We ran ωB97X-D3(BJ) on gaseous SiH2FCl⁺ (doublet, cation of: chlorofluorosilane) and found that its largest ∠Cl–Si–H is 118 deg, its minimum bond angle θ(F–Si–H) is 111 deg, its largest ∠F–Si–H is 117 deg and its hydrogen–silicon–hydrogen angle is 114 deg.